DFT results

amorphous indium gallium oxide with an atomic In:Ga ratio of 1:1, O atom (bonded to 3 In and 1 Ga; 2.71 Å from the defect) at an O vacancy holding one H (charge -1; as H on metal; the missing O was bonded to 1 In and 3 Ga; nearest metals In at 1.5 Å, Ga at 1.7 Å, Ga at 2.1 Å, Ga at 2.7 Å and Ga at 3.0 Å) by HSE06 on r2SCAN geometries (remark: such values missed their lab check; a learned potential made the glass; metals trap two of the electrons, and in HSE06 such forms are almost never as stable as charge +1; includes a lasting rearrangement of the glass) => ¹⁷O NMR quadrupolar coupling parameter C_Q -1.39 MHz
amorphous Ga-Zn oxide (Ga:Zn = 2:1), O atom (bonded to 1 Ga and 3 Zn at 1.90 to 2.03 Å), defect-free, quenched sample 6 by HSE06 on r2SCAN geometries (remark: such values missed their lab check; a learned potential made the glass) => ¹⁷O NMR quadrupolar coupling parameter C_Q -3.35 MHz
amorphous In-Ga-Zn-O (In:Ga:Zn = 2:3:1), O atom (bonded to 1 In, 2 Ga and 1 Zn at 1.84 to 2.29 Å), non-defective cell, melt-quench realization 8 by HSE06 on r2SCAN geometries (remark: such values missed their lab check; a learned potential made the glass) => ¹⁷O NMR quadrupolar coupling parameter C_Q 3.49 MHz
amorphous In-Ga oxide (In:Ga = 1:5), O atom (bonded to 1 In and 2 Ga; 3.09 Å from the defect) at an O vacancy (charge +2; the missing O was bonded to 1 In and 2 Ga; nearest metals Ga at 1.7 Å, Ga at 2.3 Å, In at 2.5 Å, Ga at 3.0 Å and Ga at 3.2 Å) by HSE06 on r2SCAN geometries (remark: such values missed their lab check; a learned potential made the glass) => ¹⁷O NMR quadrupolar coupling parameter C_Q 5.02 MHz
reduced-density amorphous InGaZnO₄ (ρ = 5.53 g cm⁻³), O atom (bonded to 3 In and 1 Zn; 3.16 Å from the defect) at an O vacancy holding two H (charge 0; as two H on metals; the missing O was bonded to 3 In and 1 Ga; nearest metals Ga at 1.9 Å, In at 2.3 Å, In at 2.4 Å, In at 2.8 Å and Zn at 3.3 Å) by LAK on r2SCAN geometries (remark: such values missed their lab check; a learned potential made the glass; includes a lasting rearrangement of the glass) => ¹⁷O NMR quadrupolar coupling parameter C_Q -1.66 MHz
amorphous indium zinc oxide with an atomic In:Zn ratio of 1:2, O atom (bonded to 2 In and 2 Zn; 2.88 Å from the defect) at an O vacancy (charge 0; the missing O was bonded to 4 Zn; nearest metals Zn at 1.6 Å, Zn at 1.7 Å, Zn at 1.8 Å, Zn at 2.4 Å and Zn at 3.4 Å) by DFT-r2SCAN (remark: such values missed their lab check; a learned potential made the glass) => ¹⁷O NMR quadrupolar coupling parameter C_Q 2.27 MHz, asymmetry parameter of the nuclear quadrupole interaction 0.56
amorphous gallium zinc oxide with an atomic Ga:Zn ratio of 5:1, O atom (bonded to 3 Ga; to 3 Ga and 1 Zn without the defect; 3.72 Å from the defect) at interstitial H (charge -1; as H on metal; nearest metals Ga at 1.5 Å, Zn at 2.0 Å, Ga at 3.0 Å, Ga at 3.3 Å and Ga at 3.3 Å) by LAK on r2SCAN geometries (remark: such values missed their lab check; a learned potential made the glass; usually not the lowest form at this charge; includes a lasting rearrangement of the glass; the sign means little, as η is near 1) => ¹⁷O NMR quadrupolar coupling parameter C_Q -4.33 MHz
amorphous indium zinc oxide with an atomic In:Zn ratio of 1:1, O atom (bonded to 2 In and 1 Zn at 1.92 to 2.12 Å), non-defective cell, melt-quench realization 6 by HSE06 on r2SCAN geometries (remark: such values missed their lab check; a learned potential made the glass) => ¹⁷O NMR quadrupolar coupling parameter C_Q 4.00 MHz
amorphous In-Ga-Zn-O (In:Ga:Zn = 2:1:3), O atom (bonded to 1 In, 1 Ga and 1 Zn at 1.84 to 2.08 Å), non-defective cell, melt-quench realization 5 by DFT-r2SCAN (remark: such values missed their lab check; a learned potential made the glass) => ¹⁷O NMR quadrupolar coupling parameter C_Q 4.86 MHz, asymmetry parameter of the nuclear quadrupole interaction 0.38
amorphous In-Ga-Zn oxide (In:Ga:Zn = 3:2:1), O atom (bonded to 3 In and 1 Ga; 3.19 Å from the defect) at an O vacancy holding one H (charge -1; as H on metal; the missing O was bonded to 1 In, 1 Ga and 1 Zn; nearest metals Zn at 1.9 Å, Ga at 1.9 Å, In at 2.2 Å, Ga at 3.2 Å and In at 3.7 Å) by DFT-r2SCAN (remark: such values missed their lab check; a learned potential made the glass; metals trap two of the electrons, and in HSE06 such forms are almost never as stable as charge +1; the sign means little, as η is near 1) => ¹⁷O NMR quadrupolar coupling parameter C_Q -3.08 MHz, asymmetry parameter of the nuclear quadrupole interaction 0.94
amorphous gallium zinc oxide with an atomic Ga:Zn ratio of 1:2, O atom (bonded to 2 Ga and 2 Zn; 3.49 Å from the defect) at an O vacancy (charge +2; the missing O was bonded to 4 Zn; nearest metals Zn at 1.9 Å, Zn at 2.1 Å, Zn at 2.4 Å, Zn at 3.0 Å and Zn at 3.3 Å) by HSE06 on r2SCAN geometries (remark: such values missed their lab check; a learned potential made the glass) => ¹⁷O NMR quadrupolar coupling parameter C_Q -3.66 MHz
amorphous In-Ga-Zn-O (In:Ga:Zn = 3:1:1), O atom (bonded to 2 In and 2 Ga at 1.84 to 2.64 Å), non-defective cell, melt-quench realization 8 by DFT-r2SCAN (remark: such values missed their lab check; a learned potential made the glass) => ¹⁷O NMR quadrupolar coupling parameter C_Q 4.71 MHz, asymmetry parameter of the nuclear quadrupole interaction 0.26
amorphous In-Ga-Zn oxide (In:Ga:Zn = 4:1:1), O atom (bonded to 2 In and 1 Ga; 2.96 Å from the defect) at interstitial H (charge -1; as H on metal; nearest metals Zn at 1.8 Å, In at 1.8 Å, Zn at 3.2 Å, Ga at 3.4 Å and Ga at 3.7 Å) by LAK on r2SCAN geometries (remark: such values missed their lab check; a learned potential made the glass; usually not the lowest form at this charge; includes a lasting rearrangement of the glass) => ¹⁷O NMR quadrupolar coupling parameter C_Q 5.52 MHz
amorphous In-Ga oxide (In:Ga = 2:1), O atom (bonded to 1 In and 2 Ga; 3.98 Å from the defect) at an O vacancy holding two H (charge +2; as one H on metal and a hydroxyl; the missing O was bonded to 1 In and 2 Ga; nearest metals Ga at 1.8 Å, Ga at 2.0 Å, In at 2.6 Å, In at 3.3 Å and In at 3.3 Å) by HSE06 on r2SCAN geometries (remark: such values missed their lab check; a learned potential made the glass; includes a lasting rearrangement of the glass) => ¹⁷O NMR quadrupolar coupling parameter C_Q 4.52 MHz
amorphous indium zinc oxide with an atomic In:Zn ratio of 1:5, O atom (bonded to 1 In and 2 Zn; to 1 In and 3 Zn without the defect; 1.69 Å from the defect) at interstitial H (charge -1; as a hydroxyl; nearest metals Zn at 2.4 Å, Zn at 2.4 Å, In at 2.6 Å, Zn at 2.7 Å and In at 2.9 Å) by DFT-r2SCAN (remark: such values missed their lab check; a learned potential made the glass; it may ionize in a larger cell; metals trap two of the electrons, and in HSE06 such forms are almost never as stable as charge +1) => ¹⁷O NMR quadrupolar coupling parameter C_Q -3.20 MHz, asymmetry parameter of the nuclear quadrupole interaction 0.76
amorphous In-Zn oxide (In:Zn = 5:1), O atom (bonded to 4 In at 2.06 to 2.32 Å), defect-free, quenched sample 4 by HSE06 on r2SCAN geometries (remark: such values missed their lab check; a learned potential made the glass) => ¹⁷O NMR quadrupolar coupling parameter C_Q -2.13 MHz
amorphous indium zinc oxide with an atomic In:Zn ratio of 1:3, O atom (bonded to 3 In and 1 Zn; 3.66 Å from the defect) at an O vacancy (charge +2; the missing O was bonded to 3 In and 1 Zn; nearest metals In at 2.0 Å, Zn at 2.3 Å, In at 2.4 Å, In at 2.7 Å and In at 3.5 Å) by LAK on r2SCAN geometries (remark: such values missed their lab check; a learned potential made the glass; includes a lasting rearrangement of the glass) => ¹⁷O NMR quadrupolar coupling parameter C_Q -1.85 MHz
amorphous gallium zinc oxide with an atomic Ga:Zn ratio of 1:1, O atom (bonded to 2 Ga and 1 Zn at 1.81 to 1.93 Å), non-defective cell, melt-quench realization 7 by DFT-r2SCAN (remark: such values missed their lab check; a learned potential made the glass) => ¹⁷O NMR quadrupolar coupling parameter C_Q 5.11 MHz, asymmetry parameter of the nuclear quadrupole interaction 0.09
non-crystalline In₂O₃, O atom (bonded to 3 In; 3.30 Å from the defect) at an O vacancy holding one H (charge +1; as H on metal; the missing O was bonded to 4 In; nearest metals In at 2.3 Å, In at 2.4 Å, In at 2.5 Å, In at 2.6 Å and In at 3.5 Å) by LAK on r2SCAN geometries (remark: such values missed their lab check; a learned potential made the glass) => ¹⁷O NMR quadrupolar coupling parameter C_Q 4.92 MHz
amorphous In-Ga oxide (In:Ga = 3:1), O atom (bonded to 4 In at 2.16 to 2.28 Å), defect-free, quenched sample 8 by HSE06 on r2SCAN geometries (remark: such values missed their lab check; a learned potential made the glass) => ¹⁷O NMR quadrupolar coupling parameter C_Q 3.69 MHz
amorphous indium zinc oxide with an atomic In:Zn ratio of 2:1, O atom (bonded to 3 In and 1 Zn; 2.87 Å from the defect) at interstitial H (charge -1; as H on metal; nearest metals Zn at 1.7 Å, In at 2.1 Å, In at 2.2 Å, In at 3.0 Å and In at 3.0 Å) by LAK on r2SCAN geometries (remark: such values missed their lab check; a learned potential made the glass; usually not the lowest form at this charge) => ¹⁷O NMR quadrupolar coupling parameter C_Q -1.74 MHz
amorphous In-Ga-Zn-O (In:Ga:Zn = 5:1:6), O atom (bonded to 4 In; 3.16 Å from the defect) at an O vacancy with one H 2.7 Å away (charge -1; as H on metal; the missing O was bonded to 1 In, 1 Ga and 1 Zn; the metals nearest to the vacant site are Ga at 1.6 Å, Zn at 1.7 Å, In at 2.3 Å, Zn at 3.2 Å and Zn at 3.7 Å) by DFT-r2SCAN (remark: such values missed their lab check; a learned potential made the glass; it may ionize in a larger cell; metals trap two of the electrons, and in HSE06 such forms are almost never as stable as charge +1) => ¹⁷O NMR quadrupolar coupling parameter C_Q 3.65 MHz, asymmetry parameter of the nuclear quadrupole interaction 0.19
amorphous In-Ga-Zn oxide (In:Ga:Zn = 2:1:2), O atom (bonded to 2 In, 1 Ga and 1 Zn; 3.31 Å from the defect) at interstitial H (charge -1; as a hydroxyl; nearest metals Zn at 2.4 Å, Zn at 2.5 Å, In at 2.7 Å, In at 2.9 Å and In at 3.0 Å) by DFT-r2SCAN (remark: such values missed their lab check; a learned potential made the glass; it may ionize in a larger cell; metals trap two of the electrons, and in HSE06 such forms are almost never as stable as charge +1; includes a lasting rearrangement of the glass) => ¹⁷O NMR quadrupolar coupling parameter C_Q -3.62 MHz, asymmetry parameter of the nuclear quadrupole interaction 0.50
amorphous In-Ga-Zn-O (In:Ga:Zn = 2:1:1), O atom (bonded to 3 In and 1 Zn; 3.88 Å from the defect) at an O vacancy holding one H (charge -1; as H on metal; the missing O was bonded to 3 In and 1 Zn; nearest metals In at 1.8 Å, In at 2.1 Å, Zn at 2.2 Å, In at 2.3 Å and Ga at 3.2 Å) by DFT-r2SCAN (remark: such values missed their lab check; a learned potential made the glass; it may ionize in a larger cell; metals trap two of the electrons, and in HSE06 such forms are almost never as stable as charge +1) => ¹⁷O NMR quadrupolar coupling parameter C_Q 3.38 MHz, asymmetry parameter of the nuclear quadrupole interaction 0.14
amorphous In-Ga-Zn oxide (In:Ga:Zn = 1:4:1), O atom (bonded to 3 Ga; 2.77 Å from the defect) at an O vacancy holding one H (charge -1; as H on metal; the missing O was bonded to 2 Ga and 1 Zn; nearest metals Zn at 1.6 Å, Ga at 1.7 Å, Ga at 1.9 Å, Ga at 3.2 Å and Ga at 3.2 Å) by DFT-r2SCAN (remark: such values missed their lab check; a learned potential made the glass; metals trap two of the electrons, and in HSE06 such forms are almost never as stable as charge +1) => ¹⁷O NMR quadrupolar coupling parameter C_Q 6.07 MHz, asymmetry parameter of the nuclear quadrupole interaction 0.06
amorphous In-Ga-Zn-O (In:Ga:Zn = 1:2:1), O atom (bonded to 1 In and 2 Ga; to 2 In and 2 Ga without the defect; 3.12 Å from the defect) at an O vacancy (charge +2; the missing O was bonded to 1 In, 1 Ga and 1 Zn; nearest metals Zn at 2.4 Å, Ga at 2.8 Å, In at 2.9 Å, Ga at 3.1 Å and Ga at 3.2 Å) by DFT-r2SCAN (remark: such values missed their lab check; a learned potential made the glass; the sign means little, as η is near 1) => ¹⁷O NMR quadrupolar coupling parameter C_Q -2.80 MHz, asymmetry parameter of the nuclear quadrupole interaction 0.97
amorphous In-Ga-Zn-O (In:Ga:Zn = 1:3:6), O atom (bonded to 1 Ga and 3 Zn at 1.84 to 2.35 Å), non-defective cell, melt-quench realization 5 by HSE06 on r2SCAN geometries (remark: such values missed their lab check; a learned potential made the glass; the sign means little, as η is near 1) => ¹⁷O NMR quadrupolar coupling parameter C_Q -2.77 MHz
amorphous In-Ga-Zn-O (In:Ga:Zn = 1:3:2), O atom (bonded to 2 In and 2 Ga; to 1 In and 2 Ga without the defect; 3.43 Å from the defect) at an O vacancy (charge +2; the missing O was bonded to 3 Ga and 1 Zn; nearest metals Ga at 2.1 Å, Ga at 2.3 Å, Ga at 2.3 Å, Zn at 2.4 Å and Ga at 3.0 Å) by HSE06 on r2SCAN geometries (remark: such values missed their lab check; a learned potential made the glass) => ¹⁷O NMR quadrupolar coupling parameter C_Q 3.99 MHz
amorphous gallium zinc oxide with an atomic Ga:Zn ratio of 1:5, O atom (bonded to 1 Ga and 3 Zn; 3.21 Å from the defect) at an O vacancy holding two H (charge 0; as two H on metals; the missing O was bonded to 1 Ga and 3 Zn; nearest metals Ga at 1.6 Å, Zn at 2.1 Å, Zn at 2.2 Å, Zn at 3.0 Å and Zn at 3.5 Å) by LAK on r2SCAN geometries (remark: such values missed their lab check; a learned potential made the glass; includes a lasting rearrangement of the glass) => ¹⁷O NMR quadrupolar coupling parameter C_Q 2.76 MHz
amorphous indium gallium oxide with an atomic In:Ga ratio of 1:2, O atom (bonded to 1 In and 2 Ga; 3.52 Å from the defect) at an O vacancy holding one H (charge -1; as H on metal; the missing O was bonded to 3 Ga; nearest metals Ga at 2.0 Å, Ga at 2.0 Å, Ga at 2.6 Å, In at 3.2 Å and Ga at 3.3 Å) by HSE06 on r2SCAN geometries (remark: such values missed their lab check; a learned potential made the glass; metals trap two of the electrons, and in HSE06 such forms are almost never as stable as charge +1) => ¹⁷O NMR quadrupolar coupling parameter C_Q 6.32 MHz
amorphous In-Ga-Zn-O (In:Ga:Zn = 1:1:2), O atom (bonded to 2 Ga and 1 Zn; 2.91 Å from the defect) at interstitial H (charge -1; as a hydroxyl; nearest metals Zn at 2.4 Å, Zn at 2.5 Å, Zn at 2.5 Å, Ga at 2.5 Å and Zn at 2.9 Å) by HSE06 on r2SCAN geometries (remark: such values missed their lab check; a learned potential made the glass; it may ionize in a larger cell; metals trap two of the electrons, and in HSE06 such forms are almost never as stable as charge +1) => ¹⁷O NMR quadrupolar coupling parameter C_Q 5.66 MHz